r²SCAN on r²SCAN+rVV10 geometries predicts that a Sb atom (in C10H28GeO2SbSi2; bonded to 2 Si and Ge) of the adsorbed product of the step O-Ge(OEt)3* + Sb(SiMe3)3 → O-Ge(OEt)2(Sb(SiMe3)2)* + SiMe3(OEt) (earlier: Ge(OEt)4 binds at O-H and loses OEt as EtOH) on α-cristobalite SiO2(101) with 4.9 single silanols per nm² (coverage 0.61 per nm²) (remark: the product may have lower forms; less sure, as electrons probably drifted into a level that the hole pulls down) has a Bader charge of Sb with the core hole (hole charge included) of -0.45 e and a Bader electron gain ΔN of the adsorbate in response to core ionization (overestimates the transferred charge) of 0.11.
r²SCAN predicts that a Sb-on-C substitution (Sb_C) in cubic titanium(IV) carbide [Fm-3m] has a Bader charge on Sb of -0.56 e, an atomic magnetic moment of antimony of 0 μB, a relaxation volume ΔV_rel of 20.2 Å^3, a d_min(Sb-Ti) of 2.43 Å and a d_min(Sb-C) of 3.09 Å.